Calculated properties

Fe6CoGe [R-3m] / r²SCAN+rVV10 / formation energy: -0.09 eV per atom